DFT results

PBEsol gives InMnGaF6 in P312, no. 149 (ε_biax = +3% in the (0001) plane) a magnetic moment of 0.6 μB/atom. MS1 predicts that NaRuF6 in R-3, no. 148 (ε_biax = -0.5% in the (0001) plane) has a magnetic moment of 0.4 μB/atom. LDA gives FePt2Ni in P4/mmm, no. 123 (ε_biax = -0.5% in the (001) plane) a magnetic moment of 1.1 μB/atom. optB88-vdW gives VSeTe in P3m1, no. 156 a magnetic moment of 0.3 μB/atom. PBEsol predicts that Ti2Ge in P6_3/mmc, no. 194 (in the unit cell of Ti2Sn) has a magnetic moment of 0.0 μB/atom. r2SCAN+rVV10 gives Fr2MnI2Cl4 in I4/mmm, no. 139 (ε_biax = -0.5% in the (001) plane) a magnetic moment of 0.3 μB/atom. HSE06 gives HfMnAu4 in C2/m, no. 12 a magnetic moment of 0.8 μB/atom. LAK predicts that FePdPt2 in P4/mmm (-1.5% uniaxial strain along [110]) has a magnetic moment of 1.2 μB/atom. r2SCAN predicts that La2MnCo3Ge4 in C222, no. 21 has a magnetic moment of 0.7 μB/atom. LDA predicts that CoMo3 in Immm, no. 71 ([001] axis strained uniaxially by +1%) has a magnetic moment of 0.3 μB/atom. PBEsol+SOC predicts that ordered VSe1.25S0.75 in Cm, no. 8 has a magnetic moment of 0.3 μB/atom. r2SCAN+rVV10 predicts that Fe5NiGa2 in I4/mmm, no. 139 (ε_biax = -1% in the (100) plane) has a magnetic moment of 1.6 μB/atom. r2SCAN gives Sc2MnAuC in P4/mmm (at 4 GPa) (remark: not the ground state) a magnetic moment of 0.6 μB/atom. LDA predicts that K2V2Br5Cl in Amm2 (on the lattice of Rb2V2Br5Cl) has a magnetic moment of 0.6 μB/atom. HSE06 gives Eu2Au4ZnGaIn2 in C222, no. 21 a magnetic moment of 1.4 μB/atom. AM05 predicts that CoZnSn2O6 in R3, no. 146 has a magnetic moment of 0.3 μB/atom.